| formula | space group | case | theory | average nearest-neighbour interatomic distance [Å] | shortest Ag–neighbor distance in the first coordination shell [Å] | maximum first-shell bond length around silver [Å] |
|---|---|---|---|---|---|---|
| silver(III) oxide | Fdd2 | +2% biaxial strain in (100), no Poisson relaxation | DFT (r2SCAN) | 1.992 | 1.965 | 2.059 |